When Pd3NiZr3As4 (No. 6) is calculated with r2SCAN meta-GGA, the electronic DOS at the Fermi energy is 0.14 per eV per atom. We ran r2SCAN meta-GGA on ZnAu3Y4 (No. 25) and found that its electronic DOS at the Fermi energy is 0.84 per eV per atom.